Computed values

* w-ZnS:Cd with Cd at 4.17% of cation sites, no applied stress, one SQS realization with cell contents Zn46Cd2S48: r2SCAN+rVV10 V per cation 39.16 Å^3, lattice parameter ratio c/a 1.642, average internal parameter u 0.3740